Calculated properties

[r2SCAN] Sr2MgCd3 (Cm): theoretical density = 5.016 g cm⁻³, mean distance to the closest neighbouring atom = 3.116 Å, b-axis length = 5.127 Å, lattice angle β of the conventional cell = 133.7 degrees, mean bond length between the Cd site and its 4 nearest neighbours = 2.983 Å